Q: What does r²SCAN+D3(BJ) give for a P dopant on a Se site (P_Se) (site 1 of 5) in monoclinic Ta2W3S5Se5 (Cm) (substitution level 1/15)?
A: The cell parameter a is 12.67 Å, the unit-cell parameter b is 3.299 Å, the c lattice constant is 14.81 Å, the mean dopant–neighbour distance over the 3 closest atoms is 2.425 Å and the relative change in mean atomic volume is -0.723 %.

Q: What does DFT (r2SCAN) give for an As dopant on a Si site (As_Si) in monoclinic Y4SiPTe2 (P2/m) (substitution level 1/4)?
A: The cell parameter a is 7.232 Å, the unit-cell parameter b is 4.176 Å, the c lattice constant is 7.464 Å, the mean dopant–neighbour distance over the 6 closest atoms is 2.883 Å and the relative change in mean atomic volume is -0.258 %.

Q: What does DFT (r2SCAN) give for Mg substituting for Cu in CuMoO4-III (P-1) (1 in 4) (remark: not the ground state)?
A: The cell parameter a is 4.711 Å, the unit-cell parameter b is 4.876 Å, the c lattice constant is 5.799 Å, the mean dopant–neighbour distance over the 4 closest atoms is 2.032 Å and the relative change in mean atomic volume is -1.069 %.

Q: What does DFT (PBEsol) give for a slab cut parallel to the (100) plane of intermetallic IrNi4 (film thickness ~8 Å, {310}-oriented with respect to the parent cubic axes)?
A: The cell parameter a is 3.539 Å, the unit-cell parameter b is 5.609 Å, the average nearest-neighbor distance ⟨d_NN⟩ is 2.421 Å and the thickness between the outermost atoms is 7.511 Å.

Task: estimate the hybrid DFT (HSE06) result for Mg substituting for Bi (6-fold site) in Bi3SbO7 (P-1) (1 in 12).
Answer: cell parameter a 6.625 Å, unit-cell parameter b 6.938 Å, c lattice constant 7.565 Å, mean dopant–neighbour distance over the 6 closest atoms 2.321 Å and relative change in mean atomic volume -2.619 %

Task: estimate the DFT (r2SCAN) result for monoclinic intermetallic Pd7Ni5 (C2/m).
Answer: cell parameter a 13.60 Å, unit-cell parameter b 2.715 Å, c lattice constant 10.76 Å, density ρ 10.72 g/cm³, average nearest-neighbor distance ⟨d_NN⟩ 2.563 Å and conventional unit cell angle β 126.0 °

Task: estimate the DFT (r2SCAN) result for tetragonal intermetallic Co3ZnGa2 (P4/mmm).
Answer: cell parameter a 2.841 Å, c lattice constant 8.508 Å, density ρ 9.225 g/cm³, average nearest-neighbor distance ⟨d_NN⟩ 2.442 Å and average distance between Zn and its 8 nearest neighbours 2.481 Å

Task: estimate the DFT (r2SCAN) result for CoPtNi3Al5 (P4mm).
Answer: cell parameter a 2.860 Å and c lattice constant 14.89 Å